Computed values

Calculations on polar orthorhombic (Pca21) Hf0.5Zr0.5O2 with Sc on 6.25% of the cation sites and H on 3.12% of the anion sites (stress-free, one quasi-random Hf15Zr15Sc2O62H2 cell, uniform polarization reversal with the polar and spacer layers swapping roles) with HSE06 on r²SCAN+rVV10 geometries (remark: another path to the same state is lower) yield a computed band gap (at the transition state) of 5.87 eV.
Calculations on vanadium- and nitrogen-doped tetragonal ZrO2 (space group P42/nmc) with V on 3.12% of the cation sites and N on 1.56% of the anion sites (0 GPa, Zr31VO63N quasirandom supercell, single configuration) with HSE06 on r²SCAN+rVV10 geometries (remark: not checked against measurements) yield a computed band gap (counting any defect levels) of 4.13 eV.
With HSE06 on r²SCAN+rVV10 geometries, we obtain for wurtzite ZnO with 8.33% Na on the cation sublattice compensated by V_O on 4.17% of O sites (fully relaxed, one Zn44Na4O46 SQS, uniform switching through the layered hexagonal (P6_3/mmc) structure) a computed band gap (at the transition state) of 2.19 eV.
With HSE06 on r²SCAN+rVV10 geometries, we obtain for polar orthorhombic (Pca21) ZrO2 ((011) film at +1% biaxial strain, lowest unconstrained path found for polarization reversal in 32 formula units) (remark: the saddle is unconfirmed) a computed band gap (at the transition state) of 5.73 eV.
Calculations on lanthanum- and hydrogen-doped tetragonal HfO2 (space group P42/nmc) with La on 6.25% of the cation sites and H on 3.12% of the anion sites (0 GPa, Hf30La2O62H2 quasirandom supercell, single configuration) with DFT-HSE06 (remark: not checked against measurements; the tetragonal cell is distorted, and is tetragonal only on average) yield a computed band gap (counting any defect levels) of 5.48 eV.
With optB86b-vdW, we obtain for BP atop S-W-Se (bottom to top) WSSe, AbA Ba stacking (anion positions in capital letters, lowest plane first, strained to remove the lattice mismatch) (remark: not checked against measurements) a computed band gap of 0.82 eV.
With HSE06 on r²SCAN+rVV10 geometries, we obtain for a bilayer of GaSe-type GaInS2 (S-In-Ga-S from the bottom) on ZrS2 in AbC AbbA stacking (anion positions in capital letters, lowest plane first, strained to remove the lattice mismatch) (remark: not checked against measurements) a computed band gap of 1.90 eV.
Calculations on B1-phase AlN with Sr occupying 12.5% and Hf occupying 12.5% of cation sites (0 GPa, Al36Sr6Hf6N48 quasirandom supercell, single configuration) with DFT-PBEsol (remark: the same calculation in HSE06 missed its lab check) yield a computed band gap (counting any defect levels) of 2.07 eV.